Relaxed structures from a DFT study of an O vacancy near the interface of amorphous Al2O3 on β-Ga2O3(-201)

They can include metastable forms and reference structures, such as a clean host or a free molecule. Learned potentials proposed many of the starting structures, and made any amorphous part.

A periodic cell (Al48Ga60O161, charge +1, net moment 1 μB), relaxed in r2SCAN:
269
Lattice="10.5862 0 0 0.3246 10.5813 0 0 0 25.3893" pbc="T T T"
Al 0.449 9.927 0.039
Ga 5.965 8.678 0.135
Ga 3.675 6.651 0.237
Ga 7.817 0.146 0.42
Ga 9.873 2.238 0.37
Ga 1.684 4.229 0.47
O 3.379 4.849 0.81
O 5.446 6.938 0.773
O 7.61 9.068 1.017
O 0.983 2.654 1.077
O 0.402 5.517 1.067
O 4.766 9.955 1.094
O 9.579 0.463 1.176
O 6.65 1.44 1.249
O 3.883 1.911 1.24
O 6.199 4.022 1.161
O 8.388 6.136 1.157
O 2.601 7.701 1.271
O 10.485 8.492 1.298
O 1.842 10.427 1.309
O 8.794 3.391 1.38
Ga 6.453 5.883 2.024
Ga 4.34 3.76 2.092
Ga 2.077 1.596 2.24
Ga 1.038 7.188 2.248
Ga 8.688 8.023 2.188
Ga 3.21 9.274 2.17
Ga 5.065 0.791 2.429
Ga 7.267 2.898 2.489
Ga 9.376 4.949 2.479
Ga 10.841 10.11 2.637
O 4.936 5.309 3.123
O 7.117 7.359 3.146
O 2.757 3.213 3.15
O 3.316 0.379 3.296
O 5.506 2.52 3.335
O 9.896 6.716 3.254
O 7.667 4.634 3.356
O 2.075 6.029 3.42
O 4.287 8.184 3.409
O 1.491 8.828 3.402
O 9.256 9.445 3.449
O 0.627 1.076 3.485
O 6.458 10.25 3.501
O 8.33 1.762 3.59
O 10.522 3.924 3.554
Ga 3.785 6.493 3.963
Ga 5.986 8.53 4.019
Ga 1.658 4.359 4.071
Ga 7.794 0.1 4.158
Ga 10.01 2.264 4.155
Ga 9.76 6.879 5.13
Ga 3.2 0.515 5.158
Ga 5.384 2.644 5.197
Ga 7.567 4.765 5.209
Ga 1.389 8.948 5.247
O 4.899 0.955 5.723
O 9.272 5.204 5.731
O 0.854 7.275 5.746
O 7.08 3.08 5.758
O 3.072 9.428 5.757
O 4.229 3.84 5.939
O 1.496 4.486 5.936
O 6.414 5.96 5.942
O 3.67 6.603 5.87
O 8.612 8.053 5.942
O 5.864 8.707 5.902
O 7.689 0.26 5.999
O 2.068 1.713 5.961
O 9.876 2.39 6.002
O 10.799 10.164 5.973
Ga 4.859 5.379 6.936
Ga 7.06 7.485 6.949
Ga 4.106 8.347 6.946
Ga 0.511 1.13 6.974
Ga 8.11 2.025 7.017
Ga 2.686 3.249 6.965
Ga 10.297 4.141 6.989
Ga 1.907 6.229 6.957
Ga 9.24 9.584 6.972
Ga 6.259 10.48 6.977
O 9.326 0.769 7.999
O 6.554 1.44 8.025
O 0.932 2.897 7.997
O 8.744 3.564 8.03
O 3.116 5.017 7.99
O 0.363 5.652 8.019
O 5.288 7.116 7.981
O 2.539 7.77 7.97
O 7.468 9.223 7.987
O 4.725 9.884 7.996
O 1.539 0.071 8.227
O 3.718 2.202 8.227
O 5.888 4.331 8.231
O 8.082 6.432 8.229
O 10.266 8.531 8.232
Ga 3.243 0.507 8.752
Ga 5.406 2.65 8.788
Ga 7.584 4.76 8.796
Ga 9.785 6.846 8.782
Ga 1.388 8.958 8.759
Ga 9.214 0.896 9.841
Ga 0.813 3.038 9.844
Ga 2.995 5.146 9.846
Ga 5.19 7.232 9.837
Ga 7.362 9.345 9.835
O 0.309 1.365 10.434
O 2.497 3.481 10.46
O 4.67 5.585 10.489
O 6.865 7.684 10.463
O 9.034 9.812 10.451
O 3.128 0.638 10.629
O 8.063 2.088 10.647
O 4.026 8.409 10.645
O 1.265 9.086 10.631
O 6.206 10.549 10.625
O 5.294 2.781 10.676
O 10.249 4.226 10.656
O 7.488 4.885 10.683
O 1.852 6.319 10.695
O 9.677 6.981 10.665
Ga 1.364 0.276 11.603
Ga 6.498 1.508 11.612
Ga 8.695 3.639 11.629
Ga 10.101 8.726 11.64
Ga 4.651 9.965 11.596
Ga 3.539 2.408 11.669
Ga 5.712 4.519 11.711
Ga 0.278 5.755 11.676
Ga 7.913 6.614 11.698
Ga 2.468 7.862 11.654
O 2.883 9.611 12.649
O 4.748 1.161 12.693
O 2.003 1.794 12.687
O 6.952 3.272 12.717
O 8.56 8.144 12.706
O 10.729 10.266 12.653
O 4.162 3.937 12.795
O 9.138 5.41 12.786
O 6.358 6.04 12.75
O 0.704 7.536 12.768
O 7.499 0.459 12.9
O 9.72 2.586 12.873
O 1.294 4.694 12.931
O 5.667 8.916 12.887
O 3.453 6.852 13.037
Ga 9.23 0.889 13.326
Ga 0.832 2.994 13.417
Ga 7.379 9.33 13.382
Ga 2.959 5.156 13.495
Ga 5.184 7.245 13.466
Al 2.756 9.776 14.387
Al 4.668 1.207 14.453
Al 6.971 3.35 14.47
Al 0.564 7.695 14.544
Al 9.165 5.483 14.582
O 4.418 10.178 14.929
O 6.266 1.784 15.038
O 1.278 0.3 15.131
O 8.571 3.86 15.069
O 0.205 6.024 15.103
O 2.155 8.287 15.135
O 9.071 1.007 15.191
O 5.811 4.536 15.234
O 3.532 2.306 15.309
O 0.769 3.022 15.294
O 10.01 8.828 15.34
O 7.247 9.441 15.277
O 2.909 4.997 15.421
O 8.081 6.634 15.427
O 5.371 7.36 15.36
Al 4.229 3.869 15.819
Al 1.855 1.745 16.001
Al 6.491 6.089 16.007
Al 7.325 0.641 16.07
Al 5.47 9.099 16.054
Al 10.547 10.411 16.134
Al 9.6 2.778 16.254
Al 1.289 5.249 16.39
Al 8.546 8.388 16.379
Al 2.333 8.354 16.928
O 5.649 0.043 17.076
O 0.103 1.43 17.131
O 7.904 2.243 17.077
O 10.196 4.274 17.212
O 3.957 9.042 17.232
O 8.71 10.2 17.217
O 1.52 6.837 17.315
O 1.056 9.518 17.431
O 2.618 1.067 17.534
O 4.823 3.635 17.517
O 7.119 5.038 17.533
O 6.907 7.75 17.454
O 9.455 7.352 17.653
Al 6.645 3.285 17.845
Al 4.083 0.116 17.936
O 2.073 4.295 17.892
Al 8.107 6.375 18.134
Al 1.073 0.474 18.296
Al 0.462 4.206 18.719
Al 3.623 4.179 18.725
Al 0.393 7.494 18.719
Al 7.771 0.572 18.786
O 6.481 1.97 19.068
Al 6.612 8.268 19.201
O 0.18 5.778 19.541
O 4.159 5.585 19.623
O 2.096 7.947 19.612
O 4.337 0.448 19.674
O 7.557 6.79 19.737
O 4.906 8.355 19.703
O 7.529 9.663 19.677
O 9.108 0.756 19.864
O 0.55 2.888 19.859
O 10.294 8.63 19.931
O 1.153 0.199 19.959
O 3.487 2.956 19.992
Al 3.586 7.191 20.121
Al 5.16 2.097 20.308
Al 4.395 9.729 20.822
Al 10.508 1.303 20.906
Al 1.979 3.037 20.909
Al 1.213 9.137 20.882
Al 9.045 9.64 20.884
O 5.822 3.728 20.964
Al 5.027 5.303 21.337
Al 0.325 5.804 21.308
Al 8.008 6.507 21.43
O 1.676 4.652 21.682
O 9.234 5.226 21.8
O 4.084 6.862 21.785
O 2.903 9.431 21.78
O 8.633 8.062 21.935
O 10.58 10.268 21.906
O 5.376 1.482 21.973
O 1.579 1.789 21.997
O 6.403 6.259 22.045
O 0.893 7.32 21.989
O 5.563 9.317 22.062
O 9.501 2.228 22.222
O 7.809 0.018 22.286
O 4.281 4.402 22.748
Al 6.156 0.079 22.752
Al 5.613 3.142 22.785
Al 5.479 7.652 22.837
Al 8.893 3.74 22.909
Al 9.248 0.667 23.231
Al 2.651 4.762 23.203
O 7.194 3.716 23.492
Al 3.092 9.414 23.585
Al 1.737 1.713 23.73
Al 0.973 7.368 23.732
Al 8.619 8.283 23.702
O 6.909 7.952 23.99
O 3.061 0.529 24.118
O 2.062 3.406 24.164
O 2.199 6.149 24.206
O 9.858 7.033 24.229
O 4.266 8.168 24.174
O 1.506 8.956 24.249
O 0.225 1.022 24.362
O 5.283 2.414 24.411
O 9.766 4.165 24.389
O 9.399 9.732 24.387
O 6.205 10.494 24.496
O 8.261 1.671 24.661
Al 4.501 0.965 25.164
Al 6.829 2.885 25.169
Al 9.584 5.655 25.303

A periodic cell (Al48Ga60O161, charge +1, net moment 1 μB), relaxed in r2SCAN:
269
Lattice="10.5862 0 0 0.3246 10.5813 0 0 0 25.3893" pbc="T T T"
Al 0.483 9.88 0.019
Ga 5.984 8.63 0.061
Ga 3.705 6.624 0.229
Ga 7.849 0.1 0.424
Ga 9.902 2.203 0.354
Ga 1.741 4.216 0.376
O 5.475 6.906 0.748
O 3.423 4.82 0.794
O 1.039 2.634 0.989
O 0.455 5.489 1.018
O 7.622 9.015 0.968
O 8.425 6.096 1.138
O 4.787 9.924 1.071
O 9.606 0.431 1.158
O 6.209 3.995 1.19
O 6.683 1.398 1.268
O 3.888 1.867 1.258
O 8.763 3.342 1.331
O 2.624 7.675 1.253
O 10.508 8.462 1.282
O 1.864 10.4 1.294
Ga 6.454 5.86 2.032
Ga 4.347 3.74 2.108
Ga 2.094 1.584 2.223
Ga 1.058 7.159 2.235
Ga 8.704 7.994 2.17
Ga 3.225 9.249 2.169
Ga 5.073 0.766 2.456
Ga 7.277 2.871 2.535
Ga 9.376 4.927 2.467
Ga 10.861 10.087 2.624
O 4.941 5.295 3.132
O 7.132 7.336 3.134
O 2.761 3.195 3.15
O 9.911 6.692 3.239
O 3.326 0.35 3.301
O 5.513 2.498 3.35
O 7.683 4.613 3.359
O 2.087 6.013 3.415
O 4.305 8.161 3.402
O 1.506 8.811 3.397
O 9.267 9.425 3.426
O 0.64 1.067 3.457
O 10.532 3.892 3.515
O 6.481 10.219 3.497
O 8.355 1.734 3.597
Ga 3.79 6.48 3.981
Ga 6 8.505 4.027
Ga 1.658 4.346 4.069
Ga 7.813 0.071 4.17
Ga 10.032 2.244 4.17
Ga 9.758 6.883 5.123
Ga 3.195 0.516 5.165
Ga 5.381 2.646 5.218
Ga 7.569 4.771 5.22
Ga 1.386 8.952 5.247
O 4.9 0.951 5.723
O 9.28 5.203 5.72
O 0.852 7.278 5.742
O 7.085 3.08 5.754
O 3.07 9.427 5.76
O 1.491 4.488 5.936
O 6.412 5.966 5.949
O 3.665 6.608 5.882
O 8.61 8.06 5.941
O 5.862 8.708 5.908
O 7.692 0.262 6.005
O 2.065 1.717 5.97
O 9.883 2.395 6.008
O 4.227 3.846 5.953
O 10.796 10.173 5.973
Ga 0.51 1.137 6.995
Ga 8.11 2.033 7.026
Ga 2.681 3.257 6.981
Ga 10.297 4.152 6.999
Ga 4.856 5.389 6.956
Ga 1.901 6.241 6.966
Ga 7.057 7.495 6.963
Ga 4.099 8.358 6.962
Ga 9.239 9.59 6.986
Ga 6.256 10.487 6.988
O 9.324 0.784 8.013
O 6.55 1.453 8.028
O 0.929 2.912 8.015
O 8.74 3.578 8.033
O 3.106 5.031 8.002
O 0.356 5.666 8.029
O 5.279 7.131 7.995
O 2.528 7.783 7.986
O 7.463 9.237 7.995
O 4.716 9.899 8.007
O 1.537 0.079 8.243
O 3.718 2.211 8.24
O 5.89 4.339 8.24
O 8.083 6.439 8.232
O 10.265 8.541 8.24
Ga 3.237 0.522 8.781
Ga 5.404 2.66 8.809
Ga 7.582 4.772 8.815
Ga 9.779 6.861 8.803
Ga 1.381 8.972 8.789
Ga 7.341 9.387 9.847
Ga 9.201 0.931 9.859
Ga 0.802 3.073 9.868
Ga 2.98 5.185 9.859
Ga 5.165 7.276 9.857
O 0.295 1.399 10.45
O 2.488 3.519 10.475
O 4.658 5.619 10.492
O 6.85 7.721 10.454
O 9.019 9.844 10.452
O 5.861 0.015 10.63
O 3.098 0.685 10.655
O 8.062 2.131 10.671
O 5.293 2.813 10.692
O 10.242 4.26 10.689
O 7.487 4.915 10.695
O 1.839 6.357 10.724
O 9.66 7.013 10.683
O 3.998 8.464 10.652
O 1.233 9.123 10.659
Ga 6.489 1.549 11.638
Ga 4.631 10.014 11.623
Ga 1.33 0.335 11.651
Ga 3.517 2.443 11.694
Ga 8.69 3.673 11.673
Ga 5.719 4.554 11.716
Ga 0.263 5.797 11.707
Ga 7.892 6.661 11.706
Ga 2.444 7.919 11.68
Ga 10.071 8.774 11.668
O 4.715 1.187 12.704
O 1.963 1.87 12.73
O 6.335 6.093 12.726
O 8.527 8.192 12.712
O 2.836 9.671 12.678
O 10.688 10.32 12.689
O 6.96 3.319 12.75
O 4.166 3.97 12.786
O 9.128 5.449 12.809
O 0.663 7.575 12.801
O 7.495 0.501 12.901
O 9.724 2.637 12.939
O 5.652 8.958 12.882
O 1.291 4.753 12.978
O 3.442 6.912 13.033
Ga 9.202 0.948 13.396
Ga 7.354 9.384 13.412
Ga 0.815 3.071 13.53
Ga 2.986 5.206 13.45
Ga 5.177 7.292 13.488
Al 2.693 9.867 14.422
Al 4.617 1.21 14.473
Al 6.946 3.395 14.521
Al 9.141 5.52 14.599
Al 0.5 7.76 14.576
O 6.199 1.83 15.016
O 4.361 10.195 14.962
O 8.56 3.909 15.121
O 1.2 0.419 15.159
O 5.809 4.603 15.222
O 0.189 6.058 15.162
O 2.084 8.372 15.155
O 8.983 1.094 15.26
O 3.477 2.348 15.288
O 5.319 7.368 15.348
O 7.21 9.501 15.276
O 0.771 3.252 15.447
O 3.014 5.068 15.384
O 8.052 6.662 15.432
O 9.935 8.872 15.375
Al 4.286 3.866 15.783
Al 1.802 1.857 16.036
Al 6.468 6.155 16.107
Al 5.501 9.061 16.143
Al 7.182 0.717 16.151
Al 10.423 10.467 16.187
Al 1.474 5.343 16.277
Al 9.334 2.805 16.419
Al 8.455 8.353 16.406
Al 2.298 8.431 16.942
O 5.576 0.112 17.047
O 7.696 2.339 17.12
O 10.581 1.528 17.197
O 8.647 10.237 17.246
O 1.552 6.868 17.301
O 6.732 7.944 17.309
O 3.908 9.086 17.273
O 0.991 9.577 17.437
O 2.551 1.136 17.55
O 4.723 3.593 17.499
O 7.009 5.093 17.547
O 9.607 4.309 17.649
O 9.42 7.29 17.628
O 1.901 4.266 17.8
Al 4.025 0.16 17.904
Al 8.551 5.818 18.117
Al 6.495 3.373 18.208
Al 1.008 0.534 18.304
Al 3.507 4.117 18.663
Al 0.372 4.183 18.746
Al 0.37 7.513 18.684
Al 7.712 0.431 18.845
O 6.445 1.713 19.086
Al 6.703 8.066 19.096
O 3.95 5.575 19.508
O 10.754 5.791 19.531
O 7.737 6.606 19.573
O 2.091 7.991 19.57
O 4.263 0.395 19.668
O 4.973 8.21 19.696
O 7.543 9.484 19.693
O 9.069 0.676 19.891
O 0.506 2.866 19.872
O 10.304 8.609 19.92
O 1.126 0.209 19.956
O 3.414 2.9 19.955
O 5.846 3.85 20.055
Al 3.534 7.166 20.089
Al 5.107 2.041 20.208
Al 4.427 9.613 20.739
Al 1.225 9.138 20.849
Al 10.469 1.253 20.91
Al 1.941 2.982 20.904
Al 9.044 9.559 20.878
Al 5.09 5.234 21.022
Al 0.348 5.776 21.3
Al 8.061 6.435 21.305
O 1.705 4.623 21.635
O 4.086 6.732 21.736
O 2.932 9.365 21.73
O 9.265 5.156 21.773
O 6.42 6.191 21.847
O 5.488 1.604 21.921
O 8.663 7.971 21.894
O 10.588 10.213 21.911
O 1.552 1.748 22.003
O 0.936 7.278 21.969
O 5.56 9.307 22.032
O 9.476 2.171 22.22
O 8.14 10.515 22.288
O 4.397 4.234 22.428
Al 6.161 0.069 22.705
Al 5.503 7.576 22.745
Al 8.906 3.694 22.897
Al 5.599 3.053 22.973
Al 2.794 4.763 23.063
Al 9.258 0.604 23.228
O 7.19 3.675 23.466
Al 3.132 9.379 23.536
Al 1.767 1.697 23.726
Al 1.032 7.321 23.709
Al 8.646 8.221 23.657
O 6.926 7.863 23.917
O 3.091 0.498 24.09
O 2.212 3.402 24.075
O 2.298 6.099 24.14
O 4.309 8.124 24.115
O 9.909 6.986 24.197
O 1.553 8.914 24.228
O 0.246 0.99 24.348
O 9.784 4.117 24.373
O 9.426 9.672 24.372
O 6.201 10.46 24.447
O 5.301 2.372 24.527
O 8.267 1.618 24.649
Al 4.501 0.875 25.206
Al 6.898 2.825 25.268
Al 9.626 5.62 25.283

A periodic cell (Al48Ga60O161, charge +2), relaxed in HSE06:
269
Lattice="10.5862 0 0 0.3246 10.5813 0 0 0 25.3893" pbc="T T T"
Al 0.446 9.91 0.022
Ga 5.96 8.66 0.091
Ga 3.662 6.643 0.224
Ga 7.81 0.129 0.411
Ga 9.861 2.22 0.37
Ga 1.671 4.221 0.452
O 3.361 4.843 0.808
O 5.434 6.931 0.756
O 7.593 9.055 1
O 0.979 2.644 1.064
O 0.389 5.506 1.062
O 4.758 9.947 1.091
O 9.57 0.445 1.164
O 6.642 1.426 1.247
O 3.878 1.901 1.238
O 6.195 4.008 1.155
O 8.386 6.128 1.16
O 2.601 7.687 1.28
O 10.479 8.481 1.301
O 1.832 10.416 1.314
O 8.801 3.376 1.397
Ga 6.44 5.884 2.009
Ga 4.329 3.755 2.081
Ga 2.067 1.592 2.235
Ga 1.03 7.186 2.248
Ga 8.676 8.02 2.176
Ga 3.208 9.271 2.153
Ga 5.058 0.788 2.417
Ga 7.26 2.896 2.477
Ga 9.369 4.943 2.471
Ga 10.834 10.102 2.623
O 2.746 3.211 3.149
O 4.923 5.311 3.11
O 7.102 7.361 3.136
O 3.308 0.381 3.298
O 5.499 2.519 3.334
O 9.887 6.712 3.257
O 7.662 4.631 3.357
O 2.065 6.029 3.432
O 4.277 8.185 3.417
O 1.473 8.826 3.408
O 9.241 9.448 3.437
O 0.608 1.075 3.476
O 6.447 10.253 3.508
O 8.316 1.766 3.601
O 10.512 3.925 3.565
Ga 3.776 6.494 3.954
Ga 5.976 8.534 4.008
Ga 1.647 4.357 4.066
Ga 7.785 0.101 4.152
Ga 9.998 2.264 4.15
Ga 9.763 6.876 5.128
Ga 3.201 0.512 5.155
Ga 5.387 2.643 5.192
Ga 7.569 4.764 5.205
Ga 1.387 8.948 5.245
O 4.896 0.96 5.725
O 9.27 5.207 5.735
O 7.077 3.084 5.761
O 0.852 7.278 5.75
O 3.068 9.43 5.759
O 1.503 4.482 5.939
O 3.674 6.599 5.871
O 5.866 8.703 5.9
O 7.691 0.258 5.998
O 2.078 1.704 5.984
O 9.882 2.389 6.004
O 4.241 3.831 5.966
O 6.425 5.952 5.966
O 8.622 8.047 5.959
O 10.807 10.158 5.996
Ga 4.861 5.383 6.941
Ga 4.105 8.352 6.945
Ga 0.512 1.132 6.98
Ga 8.111 2.03 7.014
Ga 2.688 3.25 6.971
Ga 10.299 4.144 6.989
Ga 1.907 6.233 6.955
Ga 7.06 7.49 6.95
Ga 9.24 9.586 6.974
Ga 6.258 10.486 6.974
O 9.323 0.782 8.005
O 6.549 1.452 8.016
O 0.931 2.909 8.01
O 8.74 3.575 8.023
O 3.111 5.029 8
O 0.357 5.662 8.015
O 5.28 7.129 7.988
O 2.531 7.78 7.967
O 7.463 9.235 7.989
O 4.717 9.899 7.988
O 1.538 0.077 8.243
O 3.718 2.21 8.245
O 5.891 4.339 8.246
O 8.085 6.44 8.237
O 10.266 8.538 8.243
Ga 3.24 0.516 8.76
Ga 5.407 2.658 8.788
Ga 7.587 4.77 8.794
Ga 9.784 6.855 8.784
Ga 1.385 8.967 8.765
Ga 9.223 0.905 9.846
Ga 5.191 7.251 9.845
Ga 7.364 9.361 9.837
Ga 0.824 3.046 9.858
Ga 3.003 5.159 9.851
O 0.315 1.375 10.436
O 6.87 7.698 10.445
O 9.039 9.823 10.439
O 2.506 3.497 10.466
O 4.677 5.598 10.479
O 3.124 0.655 10.639
O 4.028 8.43 10.649
O 1.266 9.089 10.639
O 6.211 10.563 10.629
O 8.081 2.098 10.66
O 5.312 2.79 10.676
O 10.269 4.23 10.686
O 7.513 4.894 10.68
O 1.87 6.318 10.735
O 9.689 6.987 10.668
Ga 1.36 0.304 11.629
Ga 6.507 1.522 11.617
Ga 8.708 3.645 11.644
Ga 10.099 8.743 11.645
Ga 4.654 9.984 11.608
Ga 3.539 2.418 11.68
Ga 5.737 4.533 11.698
Ga 0.282 5.769 11.699
Ga 7.917 6.636 11.696
Ga 2.472 7.89 11.666
O 10.717 10.29 12.648
O 4.737 1.174 12.691
O 1.983 1.844 12.701
O 6.977 3.303 12.722
O 6.354 6.068 12.707
O 8.547 8.175 12.682
O 2.871 9.644 12.662
O 4.181 3.955 12.769
O 9.161 5.438 12.803
O 0.693 7.553 12.792
O 7.512 0.477 12.886
O 9.733 2.602 12.902
O 5.674 8.929 12.871
O 1.302 4.716 12.976
O 3.471 6.883 13.024
Ga 9.23 0.909 13.35
Ga 2.991 5.183 13.427
Ga 7.374 9.358 13.387
Ga 0.821 3.028 13.495
Ga 5.204 7.265 13.479
Al 2.757 9.828 14.407
Al 4.657 1.202 14.459
Al 6.987 3.377 14.484
Al 9.194 5.501 14.595
Al 0.55 7.743 14.565
O 4.418 10.185 14.95
O 6.244 1.812 15.001
O 1.261 0.358 15.143
O 8.6 3.885 15.087
O 2.139 8.341 15.147
O 9.052 1.029 15.205
O 5.857 4.566 15.244
O 0.247 6.042 15.167
O 3.512 2.339 15.282
O 5.372 7.349 15.334
O 7.252 9.479 15.252
O 0.728 3.122 15.398
O 3.025 5.055 15.365
O 8.108 6.642 15.428
O 9.987 8.835 15.375
Al 4.296 3.869 15.767
Al 1.831 1.798 16.016
Al 7.27 0.643 16.072
Al 6.531 6.165 16.114
Al 5.552 9.049 16.139
Al 10.475 10.431 16.18
Al 9.475 2.773 16.324
Al 1.544 5.431 16.313
Al 8.516 8.327 16.42
Al 2.347 8.458 16.935
O 7.805 2.247 17.019
O 5.654 0.106 17.056
O 0.049 1.486 17.17
O 8.699 10.211 17.221
O 1.607 6.908 17.32
O 6.77 7.907 17.297
O 3.964 9.092 17.25
O 1.037 9.57 17.441
O 2.597 1.115 17.535
O 4.766 3.636 17.493
O 7.084 5.04 17.538
O 9.663 4.289 17.611
O 9.46 7.274 17.641
Al 6.59 3.285 17.835
O 1.948 4.319 17.794
Al 4.087 0.159 17.904
Al 8.615 5.8 18.163
Al 1.054 0.53 18.306
Al 0.404 4.191 18.733
Al 3.541 4.151 18.681
Al 0.407 7.535 18.708
Al 7.715 0.494 18.804
O 6.458 1.952 19.054
Al 6.72 8.086 19.097
O 10.731 5.792 19.521
O 4.335 0.416 19.65
O 4.07 5.542 19.594
O 7.731 6.608 19.577
O 2.112 7.966 19.597
O 7.544 9.54 19.647
O 4.991 8.252 19.677
O 0.547 2.877 19.848
O 9.052 0.723 19.878
O 3.436 2.926 19.942
O 10.317 8.639 19.917
O 1.124 0.222 19.958
Al 3.594 7.175 20.09
Al 5.136 2.074 20.292
Al 4.449 9.653 20.757
Al 10.467 1.279 20.911
Al 1.959 3.012 20.91
O 5.774 3.702 20.939
Al 1.233 9.153 20.863
Al 9.039 9.598 20.869
Al 4.996 5.277 21.303
Al 0.317 5.795 21.306
Al 8.022 6.456 21.328
O 1.664 4.638 21.662
O 2.932 9.414 21.732
O 9.238 5.184 21.775
O 4.072 6.833 21.76
O 6.4 6.261 21.92
O 8.637 8.005 21.88
O 10.573 10.246 21.901
O 5.384 1.463 21.955
O 1.549 1.78 22.002
O 0.897 7.299 21.978
O 5.564 9.297 22.046
O 9.472 2.2 22.222
O 8.126 10.533 22.294
Al 6.145 0.056 22.741
O 4.27 4.387 22.734
Al 5.595 3.12 22.766
Al 5.487 7.628 22.787
Al 8.876 3.718 22.908
Al 9.237 0.635 23.227
Al 2.64 4.755 23.184
O 7.173 3.692 23.475
Al 3.105 9.401 23.542
Al 8.615 8.265 23.643
Al 1.722 1.701 23.729
Al 0.973 7.361 23.717
O 6.909 7.918 23.95
O 3.047 0.515 24.105
O 2.043 3.403 24.15
O 4.272 8.149 24.144
O 2.198 6.138 24.199
O 9.858 7.024 24.209
O 1.518 8.946 24.231
O 0.21 1.008 24.362
O 5.267 2.39 24.396
O 9.733 4.159 24.39
O 9.397 9.704 24.376
O 6.186 10.47 24.485
O 8.246 1.654 24.662
Al 4.485 0.944 25.156
Al 6.808 2.861 25.153
Al 9.576 5.655 25.293
